[RPBE on r²SCAN+rVV10 geometries] a shorted capacitor of polar (Pca21) Hf0.5Zr0.5O2 (001) between Ti-ended TiN(111) electrodes, 8 cation planes thick, ordered alloy, rock-salt TiN strained to fit the film, abrupt single-domain model, polarization counted from cubic fluorite, with Al in place of the metal of the electrode's first plane at its top interface, polarized toward the top interface (remark: not checked against measurements; electrons in the film probably pin an interface's barrier; the film became distorted at an interface; the reference film became distorted at an interface): shift in the top-interface electron SBH from the unmodified interface's = -0.10 eV